Task: estimate the PBE+D3(BJ) result for Ta2Mo2S5Te3 [Cm] (remark: doubtful: the average over energy may be far from the value at the Fermi level itself, and can even change the other way).
Answer: mean density of states in a window of roughly ±0.4 eV centred on EF 0.451 states/eV per atom

Q: What does PET-MAD-S 1.6 (machine-learned potential) give for the (100) surface of TiNiGe [Pnma] (t_film = 9.3 Å)?
A: The specific surface energy is 2.4 J/m².

Task: estimate the PBEsol result for WSiGe [P3_212].
Answer: mean atomic volume 14 Å3/atom

Task: estimate the PBE result for the (101) surface of MoNi [P4/nmm] (t_film = 10.9 Å).
Answer: specific surface energy 2.6 J/m²

Task: estimate the LDA result for the (110) surface of germanium diselenide [I-42d] (t_film = 10.7 Å).
Answer: E_vac − E_VBM 6.1 eV

Q: What does HSE03 give for a neutral missing selenium atom (v_{Se}) in WMoSe2Te2 [P-6m2] (supercell size: 24 atoms)?
A: The calculated energy separation between the highest filled and lowest empty states is 0.046 eV.

Q: What does PET-OMat-S (machine-learned potential) give for Hf2Zr2CN3 [R3m]?
A: The mean atomic volume is 12 Å3/atom.

Task: estimate the r2SCAN result for Si substituting for P in SrCuP [P63/mmc] (1 in 8).
Answer: mean density of states in a window of roughly ±0.4 eV centred on EF 0.137 states/eV per atom

Task: estimate the PBE result for the (110) surface of Sn [Fm-3m] (3.4 Å film).
Answer: work function 4.0 eV
Experimentally, Sn (β, tetragonal, I41/amd) has a work function of 4.38 eV (photoelectric).

Task: estimate the PBE+D3(BJ) result for the (11-20) surface of Cd5S3Se2 [R3m] (t_film = 8.5 Å).
Answer: E_vac − E_VBM 5.8 eV

Q: What does rSCAN give for SnGeSi2O8 [Immm]?
A: The enthalpy of formation is -2.3 eV per atom.

Q: What does HSE06 give for neutral interstitial hydrogen (H_{i}) in GeSi11 [C2] (supercell size: 36 atoms) (remark: doubtful)?
A: The total spin magnetic moment of the cell is 0.000 Bohr magnetons and the largest single-site spin moment (m_max) is 0.000 Bohr magnetons.

Task: estimate the PBEsol result for a neutral missing zirconium atom (v_{Zr}) in a sheet of zirconium disulfide (supercell size: 36 atoms).
Answer: electron affinity χ 5.3 eV

Task: estimate the LDA result for a neutral native titanium interstitial (Ti_{i}) in Zr3TiO8 [I-42m] (vs. pure elements, 24 atoms/cell) (remark: doubtful: it includes the strain energy of another functional's geometry).
Answer: ΔEf 0.3 eV

Task: estimate the PBEsol result for GaLuO3 [R3].
Answer: lattice parameter a 5.419 Å, c-axis lattice parameter 14.01 Å, density 8.184 g/cc, ⟨dNN⟩ 2.013 Å and mean bond length at the Lu site for 6-fold coordination 2.224 Å
In experiments on GaLuO3 (phase not stated), the density is 8.8 g/cm³.

Q: What does PBEsol give for germanium incorporated on the silicon sublattice (Ge_{Si}) in LaCuSi [P6_3/mmc] (1 out of 8)?
A: The mean density of states in a window of roughly ±0.4 eV centred on EF is 0.596 states/eV per atom.

Q: What does HSE06@PBE give for Cs2SiP2 [Ibam]?
A: The calculated bandgap is 2.1 eV.

Q: What does PBE give for CaGa2C2 [P2/m]?
A: The lattice parameter a is 4.219 Å, the b is 3.299 Å, the c-axis lattice parameter is 5.693 Å, the density is 4.421 g/cc, the ⟨dNN⟩ is 2.147 Å and the β (conventional cell) is 105.2 deg.

Q: What does PBEsol give for NaLiZn3Te4 [P-43m]?
A: The bulk modulus K is 35 GPa.

Q: What does PBE give for Na2LiN3C3O3 [Cm] (remark: doubtful)?
A: The mean bond length at the Li site for 6-fold coordination is 2.391 Å.

Q: What does r2SCAN0 give for zinc incorporated on the gallium sublattice (Zn_{Ga}) (site 1 of 3) in InGa3S4 [P3m1] (1 out of 12) (remark: doubtful)?
A: The calculated largest energy gap near the Fermi level is 1.663 eV, the total spin magnetic moment of the cell is 0.500 Bohr magnetons and the largest single-site spin moment (m_max) is 0.095 Bohr magnetons.

Task: estimate the r2SCAN result for nitrogen incorporated on the oxygen sublattice (N_{O}) (next to 1 Ge and 2 Si) in GeSiO4 [Cmmm] (doped with 25% nitrogen and biaxially strained by +1% in the (001) plane (tetragonal {001})) (remark: doubtful).
Answer: calculated largest energy gap near the Fermi level 1.364 eV

Q: What does PBEsol give for nitrogen incorporated on the oxygen sublattice (N_{O}) in cupric oxide [P4_2/mmc] (1 out of 16)?
A: The substitution energy E_sub is 2.5 eV.

Q: What does PBE give for the (111) surface of diamond-cubic germanium (13.3 Å slab, dangling bonds saturated with H)?
A: The calculated bandgap is 0.3 eV.

Q: What does LDA give for carbon incorporated on the nitrogen sublattice (C_{N}) (next to 3 Hf and 3 Ti) in Hf2Ti3NbN6 [C2/m] (dopant: C, 16.7%)?
A: The mean density of states in a window of roughly ±0.4 eV centred on EF is 0.373 states/eV per atom.

Q: What does HSE06@PBE give for the (001) surface of Mg4ZnO5 [Immm] (t_film = 22.1 Å)?
A: The electron affinity χ is 2.3 eV.

Task: estimate the PBEsol result for the (001) surface of rutile hafnia [P4_2/mnm] (t_film = 9.6 Å).
Answer: E_vac − E_VBM 6.0 eV

Task: estimate the PBEsol result for Mn3Co2IrGe6 [Cmmm].
Answer: mean density of states in a window of roughly ±0.4 eV centred on EF 0.638 states/eV per atom, spin polarisation near the Fermi level 3.47 % and largest single-site spin moment (m_max) 1.917 Bohr magnetons

Q: What does LDA give for a two-dimensional (2D) nanosheet of lead(II) oxide [Pmn2_1] (layer number N = 1)?
A: The electron affinity χ is 2.8 eV.

Q: What does PBEsol give for Ba3SnO5 [I4/mcm]?
A: The mean atomic volume is 18 Å3/atom.

Q: What does PBEsol give for the (010) surface of CdAl2SnSb4 [Cm] (4.5 Å film)?
A: The E_vac − E_VBM is 5.0 eV.

Task: estimate the r2SCAN result for hafnium incorporated on the lanthanum sublattice (Hf_{La}) in rhombohedral LAO (1 out of 8) (remark: doubtful: it includes the strain energy of another functional's geometry).
Answer: substitution energy E_sub 4.5 eV